Calculated properties

| Crystal | Space group | System | Theory | Remark | Result |
|---|---|---|---|---|---|
| orthorhombic Hf1 O2 | Pca2₁ | W atom occupying a Hf lattice site, M_tot = 0 μ_B at q = +2, M_tot = 1 μ_B at q = +1 | DFT-HSE06 | from an extrapolated curve; such barriers missed their lab check, and real ones can be far lower | ΔE_b for electron capture, q = +2 (classical, from potential energy curves along the configuration coordinate) 1.31 eV |
| monoclinic Ga₂O₃ | - | complex formed by a Ga vacancy defect and a Ca atom occupying a Ga lattice site, Ga sites: CN = 4 to O, d_avg = 1.84 Å, and CN = 4 to O, d_avg = 1.84 Å, M = 3 μB (q = +3), 4 μB (q = +2) | DFT-HSE06 | it has rearranged away from the named sites; the same atoms are lower as another defect; the spin is unsure; one charge is never the lowest (negative U); one vibration describes it poorly; from an extrapolated curve; such barriers missed their lab check, and real ones can be far lower | ΔE_b for electron capture, q = +3 (classical, from potential energy curves along the configuration coordinate) 0.03 eV; Marcus activation energy for electron capture by the defect in charge state +3 0.00 eV |